- CaCs₂SiO₄(101) (space group #82): r2SCAN (remark: perhaps lowered by a distortion) surface energy 0.6 J/m²
- CoNi12Ga2Sb (space group P4/mmm), (100) surface: r2SCAN surface energy 2.2 J/m²
- Cu₃As (tricopper arsenide) (space group #194), (0001) surface plane: r2SCAN surface energy 0.9 J/m²
- Ac2GaAlO6 (space group P4/mmm), (001) surface: r2SCAN surface energy 1.7 J/m²
- RuPtP₈F₂₄(134̄1) (space group #160): r²SCAN+rVV10 (remark: perhaps lowered by a distortion) surface energy 0.1 J/m²
- CsRuIr2As3 (space group C2/m), (010) surface: r2SCAN surface energy 0.2 J/m²
- HfO₂ (hafnia) (space group #205), (111) surface plane: r2SCAN surface energy 1.1 J/m²
- CuV₂O₆ (copper metavanadate) (space group #14), (201̄) surface plane: r2SCAN surface energy 0.6 J/m²